| compound | symmetry | system | theory | remark | work function [eV] |
|---|---|---|---|---|---|
| InAuMgCa (110) surface | C2/m, No. 12 | 12.4 Å slab | rMS-RPBEl | - | 3.73 |
| GaZn$_8$Ag$_2$ (100) surface | C2/m, No. 12 | 13.4 Å slab | r2SCAN+D3(BJ)-ATM | - | 4.16 |
| RuIrO4 | I41md | (110) surface, 4.5 Å film | r2SCAN+rVV10 | - | 5.84 |
| Cr$_6$Ta$_7$ (10-11) surface | R-3m, No. 166 | 4.2 Å slab | GGA-PBEsol | - | 4.10 |
| Rh$_3$NbTi$_2$ (110) surface | P4/mmm, No. 123 | 8.2 Å slab | GGA-PBEsol | - | 4.29 |
| GaV$_2$C (10-10) surface | P6$_3$/mmc, No. 194 | 10.0 Å slab | r2SCAN+SOC | - | 4.02 |
| Hf2NiGe2 | C2/m | (010) surface, 3.9 Å film | DFT-LDA | - | 4.46 |
| In$_2$Ag$_3$Au$_3$ (11-20) surface | P3m1, No. 156 | 7.4 Å slab | HISS | - | 4.28 |
| AuPd$_2$V (11-20) surface | R3m, No. 160 | 4.1 Å slab | GGA-PBEsol | - | 4.73 |
| In$_3$PtY$_4$ (110) surface | P4/mmm, No. 123 | 10.0 Å slab | GGA-PBEsol | - | 3.52 |
| Ti3Ga | Pm-3m | (111) surface, 6.9 Å film | HSE | - | 4.17 |
| PtSi$_2$ (100) surface | Pnnm, No. 58 | 11.3 Å slab | HSE12+SOC | - | 4.97 |
| Al$_2$SrH$_2$ | - | film with its surfaces parallel to the (11-20) planes, around 14 angstroms thick, outermost hydrogen swapped out for fluorine | r²SCAN | - | 3.66 |
| NbScSi (100) surface | I4/mmm, No. 139 | 5.7 Å slab | HSE | - | 3.88 |
| Ru$_2$WTi$_3$ | - | film with its surfaces parallel to the (110) planes, around 9 angstroms thick, outermost ruthenium swapped out for iridium | HSE | - | 4.71 |
| ZnLaAs$_2$ (100) surface | P4/nmm, No. 129 | 6.1 Å slab | rev-vdW-DF2 | - | 4.03 |
| PtNiGe2 | P21/m | (010) surface, 3.6 Å film | HSE | - | 5.11 |
| cadmium iodide | - | neutral cadmium monovacancy in a sheet, 36-atom host supercell | DFT-LDA | - | 6.21 |
| NiSi | - | (001) film, about 11 Å thick | GGA-PBEsol | - | 4.47 |
| GaPd$_2$Sr$_2$ (100) surface | Immm, No. 71 | 6.5 Å slab | r²SCAN | - | 2.67 |
| Bi$_2$AgF$_8$ (110) surface | C2/m, No. 12 | 3.5 Å slab | GAM | - | 6.74 |
| Ru4CoAl5 | P4/mmm | (101) surface, 11.6 Å film | HSE | - | 3.98 |
| SnNi$_2$Y$_2$ | - | film with its surfaces parallel to the (010) planes, around 11 angstroms thick, outermost nickel swapped out for gold | HISS | - | 4.12 |
| CsCrTe2 | R-3m | (11-20) surface, 6.2 Å film | HSE | doubtful | 3.48 |